We ran transition-state theory on rev-vdW-DF2//r2SCAN+rVV10 on the etch step (*Si)2(*SiCl)Si• + IF5(g) → (*Si)2(*SiCl)SiF + IF4(g) (the dangling bond taking F from IF5) on mono-Cl-terminated Si(100)-(2×1) (one Cl bonded to each dimer atom) (cell area 1.18 nm²) (remark: r2SCAN+rVV10 missed its lab check on barriers; semilocal DFT tends to lower or remove radicals' barriers) and found that its log10 r (r in s⁻¹ per free site) from the gas phase at 1 Torr, 600 °C is 4.2.